DFT results

Within r2SCAN+rVV10 on r2SCAN geometries, (11-22) cleavage of hexagonal aluminum nitride (P6$_3$mc, No. 186) (wurtzite, interlocking corrugated cut (0.31 Å interlock), Al termination facing N termination) (remark: not checked against measurements; may depend on the slab's thickness; this cut was chosen for its relaxed work, and a flat one may break fewer bonds) is found to have a rigid decohesion energy (sum over both surfaces, no relaxation) of 9.27 J/m².
(100) cleavage of orthorhombic dimolybdenum carbide (Pbcn, No. 60) (ζ-Fe$_2$N-type, a shortest and b longest, separation dividing one plane's atoms between the two sides, both surfaces ending in C) was studied in RPBE on rescaled r2SCAN geometries (remark: not checked against measurements; this cut was chosen for its relaxed work, and a flat one may break fewer bonds), where its rigid decohesion energy (sum over both surfaces, no relaxation) equals 6.32 J/m² and its ideal cleavage strength (rigid separation, estimated at the opening where the r2SCAN stress peaks) equals 45.7 GPa.
Within r2SCAN meta-GGA, (01-11) cleavage of trigonal silicon dioxide (P3$_1$21, No. 152) (α-quartz form, split where the interplanar distance is 0.94 Å, O atoms topmost on each fracture face) (remark: not checked against measurements; the indices depend on the axes' setting, which may be turned 180° about c from the usual one) is found to have a rigid decohesion energy (sum over both surfaces, no relaxation) of 5.83 J/m², a critical cleavage stress σ$_c$ for rigid separation of 45.4 GPa, a displacement jump at peak traction of 0.45 Å and an unrelaxed cleavage energy per broken bond of 6.15 eV.